DFT results

strontium and tantalum co-doped Hf<sub>0.5</sub>Zr<sub>0.5</sub>O<sub>2</sub>, antipolar orthorhombic phase (Pbca), at 3.12% and 6.25% of cation sites, respectively, stress-free, Zr<sub>15</sub>Hf<sub>14</sub>Ta<sub>2</sub>SrO<sub>64</sub> SQS supercell, one configuration by r2SCAN+rVV10 => ECN of Ta 6.7, mean interatomic distance from Ta to its bonded neighbors 2.049 Å, ECN of Hf 6.8, mean interatomic distance from Hf to its bonded neighbors 2.135 Å, ECN of Zr 6.8, mean interatomic distance from Zr to its bonded neighbors 2.147 Å